HSE06 run on VNi, (110) film, about 9 Å thick ({100} on the underlying cubic axes) finished: density of states within about 0.2 eV of the Fermi level = 0.755 states/eV per atom